Calculated properties

Calculations on IrNi3CuAl5(110) surface in P4mm, #99 (film thickness 8.2 Å) with LDA yield a density of states within about 0.2 eV of the Fermi energy of 0.458 states/eV per atom.

Calculations on BaSrSbI in R3m with SevenNet-0 (machine-learned potential) yield a cell volume per atom of 43.5 Å^3/atom.